Calculated properties

According to RPBE//rev-vdW-DF2, Ni(CH<sub>2</sub>CHCH<sub>2</sub>)<sub>2</sub> on Ni-terminated δ-Ni<sub>2</sub>Si(100), indexed with b < a < c (remark: the same calculation in rev-vdW-DF2 missed its lab check) has an E<sub>ad</sub> (negative = bound) of -1.37 eV. At the PBEsol ΔSCF on r²SCAN+rVV10 geometries level, a C atom (bonded to 3 H and N; C-N 1.47 Å; one of 3 alike) of intact adsorbed HfCp(NMe2)3 on F–Si(100)(2×1) with one Si–F bond per dimer atom (surface coverage 0.85 nm⁻²) (remark: not checked against measurements; partly dissociated, with a bond stretched by over 18%; at best metastable, as a reacted form is lower) shows a ΔBE(C 1s) vs. C bonded to 3 H and 1 N in HfCp(NMe2)3(g) of 0.47 eV. At the hybrid DFT (HSE06) level, Sr on Zr's site next to Ta on Zr's site in monoclinic ZrO2 in P21/c (in its lowest form at each charge) (remark: the supercell may bias an open shell's anisotropy; not checked against measurements) shows a rate of change of the formation energy with equibiaxial tensile strain in (001), charge -2, Fermi level at the top of the valence band of -278 meV/% and a formation energy strain slope, uniaxial tension ∥ [100], q = -2, E<sub>F</sub> − E<sub>VBM</sub> = 0 of -132 meV/%. According to HSE06-D3(BJ)//r²SCAN+rVV10, the reaction Mn(PEt3)* + PEt3(g) → Mn(PEt3)2* at a top Mn atom (originally bonded to 5 Cl) on MnCl2(10-14) (1.58 nm² cell) (remark: not checked against measurements; a state may be metastable) has a ligand-uptake reaction energy of -0.54 eV. According to ωB97X-D3(BJ), the Ta(NH<sub>2</sub>)<sub>2</sub>Br<sub>3</sub>···NH<sub>3</sub> precursor complex on the gas-phase protolysis pathway to Ta(NH<sub>2</sub>)<sub>3</sub>Br<sub>2</sub> + HBr (spin-zero state) has a Ta–Br distance (bond broken in the reaction) of 2.52 Å, a Mayer bond index of the Ta-Br bond that the reaction cleaves of 0.97, a H–N distance (bond broken in the reaction) of 1.02 Å, a Mayer bond index of the H-N bond that the reaction cleaves of 0.96, a r_Ta–N (bond formed during the reaction) of 2.35 Å and a Ta-N Mayer bond order (bond formed by the reaction) of 0.43. According to HSE06 ΔSCF on r²SCAN geometries, a Ga atom (with a share of the trapped electrons; neighbours O at 1.90, 1.90 and 1.94 Å; nearest metal Ga at 2.66 Å; 1.47 Å from the defect) at an O vacancy (charge 0; the missing O was bonded to 1 In and 2 Ga; nearest metals Ga at 1.5 Å, Ga at 1.7 Å, In at 2.2 Å, Ga at 3.5 Å and Ga at 3.6 Å) in amorphous indium-gallium oxide (1:5 In:Ga) (remark: not checked against measurements; a learned potential made the glass) has a ΔBE(Ga 2p) relative to the Ga mean in the defect-free film of -0.40 eV. According to RPBE, W on the Al site at the CSL interface between Al-terminated θ-CuAl<sub>2</sub>(001) and O-terminated α-quartz SiO<sub>2</sub>(0001) (areal solute density 1/1.08 nm⁻², commensurate 3:5 surface cells, θ = 15°, ε(SiO<sub>2</sub>) = 3.5%, -0.4%) (remark: not checked against measurements; an idealized interface, with no sites tried inside the SiO2; the partner has distorted) has an E<sub>seg</sub> at the most stable segregation site, relative to a substitutional site in bulk CuAl<sub>2</sub> (negative if bound) of -0.21 eV. At the rev-vdW-DF2//r²SCAN+rVV10 level, EtSH adsorbed on hydroxylated α-Al2O3(0001), with 5.1 terminal OH and 5.1 bridging OH per nm² (non-dissociative adsorption, θ = 0.73 nm⁻²) (remark: not checked against measurements) shows an energy of adsorption, negative when adsorption is favorable of -0.60 eV. At the HSE06 ΔSCF on r²SCAN geometries level, an O atom (neighbours Ga at 1.84 Å (which has 4 O), Ga at 1.94 Å (3 O), Ga at 1.98 Å (3 O); 2.49 Å from the defect) at an O vacancy with one H 2.0 Å away (charge -1; as H on metal; the missing O was bonded to 3 Ga; the metals nearest to the vacant site are Ga at 1.2 Å, Ga at 1.5 Å, Ga at 2.9 Å, Ga at 3.3 Å and Ga at 3.5 Å) in amorphous Ga-Zn oxide (Ga:Zn = 5:1) (remark: not checked against measurements; a learned potential made the glass; metals trap two of the electrons; includes a lasting rearrangement of the glass; without the cell's charged background, about 0.2 eV higher per unit of positive charge) shows a ΔBE(O 1s) relative to the O mean in the defect-free film of 0.10 eV. According to LC-ωPBE-D3(BJ)/SMD//B3LYP-D4, the cleavage of the Si–N bond by aqueous F⁻ in the SiF<sub>3</sub>-N(CH<sub>3</sub>)<sub>2</sub> cluster model of SiCN (extra explicit waters: 3, etchant: 1 M, mechanism: associative) (remark: this method missed its lab check) has a ΔG<sub>RC</sub> relative to isolated reactants (T = 25 °C) of 42.6 kJ mol⁻¹, a G(first intermediate, adduct) − G(separated reactants) at 25 °C of -4.5 kJ mol⁻¹, a Gibbs free energy of the second intermediate (adduct) relative to the separated reactants at 25 °C of 21.1 kJ mol⁻¹, a G<sub>rel</sub> of the 3rd intermediate (adduct, T = 25 °C, zero at isolated reactants) of -71.6 kJ mol⁻¹, a fourth transition-state free energy with respect to infinitely separated reactants (silicon–nitrogen bond cleavage, 25 °C) of -31.2 kJ mol⁻¹ and a G(product complex) − G(separated reactants) at 25 °C of -76.7 kJ mol⁻¹. At the r²SCAN-D4/SMD//B3LYP-D4 level, Si-N bond breaking by aqueous N(CH<sub>3</sub>)<sub>4</sub>⁺/OH⁻ etchant in the Si nitride model cluster Si(NH<sub>2</sub>)F<sub>2</sub>-NHSiH<sub>3</sub> (explicit solvation by 3 extra waters, 1 molar etchant in preassociated form, associative channel) (remark: this method missed its lab check; the change with temperature is unreliable; ωB97M-V's Si-N barriers are far below those from measured etch rates) shows a log10 of the Eyring rate constant per bond (s⁻¹) at 80 °C and 1 M preassociated etchant of 5.5. At the harmonic transition-state theory on rev-vdW-DF2 level, the surface reaction Rh(CH<sub>3</sub>)(PF<sub>3</sub>)<sub>2</sub>_ads → Rh(PF<sub>3</sub>)<sub>2</sub>_ads + CH<sub>3</sub>_ads over Rh(100) (remark: this method missed its lab check on barriers; a bond is so stretched that an adsorbate may be little more than its pieces; the barrier may be far too high, as the path may not begin at the reactant's lowest pose) shows a log10 of the forward rate constant in s⁻¹ at 200 °C of 9.6, a log10 of the forward rate constant in s⁻¹ at 300 °C of 10.2 and a log10 of the forward rate constant in s⁻¹ at 400 °C of 10.6. According to r²SCAN on r²SCAN+rVV10 geometries, a surface Si atom (bonded to 3 C, and to C of the adsorbate; 0.1 Å below the adsorbate-free surface's top heavy atom) beside intact adsorbed acetylacetone (enol) on bare 4H-polytype SiC(11-20) (surface coverage 0.93 nm⁻²) (remark: at best metastable, as a reacted form is lower) has a ground-state q<sub>Bader</sub>(Si) of 2.73 e and a QTAIM charge of Si in the presence of the core hole, including the hole's charge of 1.74 e. At the HSE06 on r²SCAN geometries level, Ti_C at a Lomer edge dislocation in C in Fd-3m (Burgers vector 1/2⟨110⟩, line along ⟨110⟩, glide plane (001), core structure: 5/7 ring, one defect per 10.1 Å of line) (remark: not checked against measurements; the crystal between the cell's cores is strongly sheared) shows a ground-state charge of the core-segregated defect with E<sub>F</sub> at the middle of the band gap of 0.00 e, a most stable charge state in the bulk with the Fermi level at mid-gap of 0.00 e, a charge transition level ε(0/-1) at the dislocation core, relative to the bulk VBM of 2.97 eV, a charge transition level ε(-1/-2) at the dislocation core, relative to the bulk VBM of 4.00 eV and a charge transition level ε(0/-1) in the bulk, relative to the VBM of 4.20 eV. At the TASK on r²SCAN geometries level, AlSb (space group F-43m) doped with Sn to 1.1×10²¹ cm⁻³ (6.25% substitution of Al) (periodically arranged neutral impurities, cell dimensions from r2SCAN+rVV10 for the undoped crystal, no spin-orbit interaction) (remark: not checked against measurements) shows a calculated mean energy of the majority-spin in-gap impurity band above the valence band maximum of 1.61 eV, a calculated bottom of the majority-spin impurity band in the band gap, measured from the valence band maximum of 1.25 eV, a calculated highest energy of the dopant-induced gap band in the majority spin channel with respect to the VBM of 1.73 eV, an occupancy of the majority-spin in-gap impurity band of 90 %, a Sn contribution to the majority-spin impurity band in the band gap of 21 % and a combined contribution of the sites adjacent to the Sn dopant to the spin-majority defect band in the gap of 54 %. According to HSE06 on r²SCAN+rVV10 geometries, brookite TiO2 with 2 Ca for Ti and 2 O vacancies in 8 formula units (lowest arrangement found, stress-free, space group P1) (remark: not checked against measurements; the brookite cell is probably only metastable; the brookite cell is partly reconstructed; the brookite cell's phonons weren't tested) has a calculated band-gap energy of 4.67 eV. At the PW6B95-D3(BJ)//ωB97X-D3(BJ) level, the reactant complex of the gas-phase insertion RhH(CO)4 + SiHCl → Rh(SiH2Cl)(CO)4 (singlet) (remark: not checked against measurements) shows an enthalpy relative to the separated reactants at 298 K of -40.1 kJ mol⁻¹. According to rev-vdW-DF2, SiH<sub>3</sub>CH<sub>3</sub> adsorbate on Co/Si-terminated CoSi(100) with a preadsorbed Me-amd density of 3.2 nm⁻² (1.56 nm² cell, Me-amd: N,N'-dimethylacetamidinate) (remark: it may split as it lands; the layer has a lower arrangement that the search missed) has a smallest bond length between Si of the adsorbate and Co of the surface of 2.35 Å, a nearest-neighbour distance from adsorbate Si to surface Si of 2.91 Å, a smallest bond length between H of the adsorbate and Co of the surface of 1.53 Å, a C–H bond distance in the adsorbate of 1.10 Å, a C–Si bond distance in the adsorbate of 1.93 Å and a longest Si–H bond in the adsorbed species of 1.73 Å. According to r²SCAN+rVV10//rev-vdW-DF2, Sc(acac)3 adsorbed on Al/Sc-terminated Al3Sc(111) precovered with 2.5 CH3CH(CH2)CH3 per nm² (2.03 nm² cell, acac: acetylacetonate) (remark: a rough estimate, and no saddle) has a penetration barrier through the adlayer, relative to the gas-phase molecule of 0.09 eV. At the r²SCAN on r²SCAN+rVV10 geometries level, one Ar atom in a-SiCN:H with 21 at.% H (modeled as Si<sub>46</sub>N<sub>32</sub>C<sub>26</sub>H<sub>28</sub>) (at one cell's bottleneck, in a ring of 10 Si, 6 C and 4 N atoms, centred 1.69 Å from the nearest atom of the undisturbed glass, closest contact Ar to H 2.24 Å) (remark: not checked against measurements; the glass is a bond-switching model) shows a bottleneck energy of the easiest permeation path through the glass, relative to the permeant in vacuum of 1.06 eV and an overall diffusion barrier along the optimal minimum-energy path (MEP) through the glass, referenced to the lowest-energy site of 1.00 eV. According to r²SCAN with HSE06 band edges, the silicon interstitial (Si<sub>i</sub>) in Al<sub>7</sub>BN<sub>8</sub> in Cm (chemically ordered alloy, growth conditions giving the lowest formation energy, Δμ(Si) = 0 eV with respect to elemental Si) (remark: a lower state may be missing; not converged with the cell's size; not checked against measurements) has a defect formation energy of the +1 charge state for E<sub>F</sub> at the valence band edge of 0.16 eV. According to CCSD(T) with measured sublimation enthalpies and rev-vdW-DF2's formation energy of the solid, the reaction WCl<sub>5</sub>(gas) + 13/2 SiHCl<sub>3</sub>(gas) ⟶ WSi<sub>2</sub>(solid) + 9/2 SiCl<sub>4</sub>(gas) + 13/2 HCl(gas) has a ΔH<sub>rxn</sub>(298 K) of -0.23 eV. According to optB86b-vdW, a bilayer of HfSSe (Se-Hf-S from the bottom) on ZrS2 in AbC AbC stacking (sites lettered from the bottom, anions in capitals, strained to a common lattice) (remark: not checked against measurements) has an electrostatic potential step Δφ across the slab (vacuum above minus below) of 45.5 mV, an interlayer shear mode of rigid layers of 19.2 cm-1 and a rigid-layer LBM frequency of 35.9 cm-1. At the ωB97M-V//r²SCAN+rVV10 level, the reaction LaI2* + Cl* → La vacancy + LaClI2(g) at a top La atom (originally bonded to 8 Cl) on LaCl<sub>3</sub>(10-10) facet (1.96 nm^2 surface supercell) (remark: not checked against measurements) shows a desorption energy (E<sub>des</sub>) of the etch product of 5.62 eV.